First-principles data

1. water-solvated [Zn(C$_{2}$H$_{3}$O$_{2}$)(OH)(H$_{2}$O)$_{3}$] complex, trigonal bipyramidal, singlet, ligand bound by 1 carboxyl O; ligand, in any protonation state: acetate: B3LYP-D4/C-PCM with no outer waters Zn-O(carboxy) bond length 2.009 Å, r(Zn-OH) 1.907 Å, shortest bond distance between zinc and an aqua ligand 2.095 Å, max. zinc–water bond length r(Zn–O$_{w}$) 2.256 Å